r²SCAN+rVV10 run on adsorbate-free Cu(111), Co atom (in C6H5CoO; bonded to 6 C, and to 3 Cu of the surface) of the adsorbed product of the step CoCp(CO)2 → Co(C5H5)(CO)* + CO*, coverage 1.14 per nm² (remark: not fully relaxed in its magnetic state; the product may have lower forms) finished: min. Co-C bond distance = 1.73 angstrom, maximum bond distance r_max(Co–C) = 2.12 angstrom, shortest adsorbate–surface Co–Cu distance = 2.46 angstrom, max. Co-Cu bond length (adsorbate-substrate) = 2.48 angstrom, vertical distance above the highest heavy atom of the adsorbate-free surface = 2.0 angstrom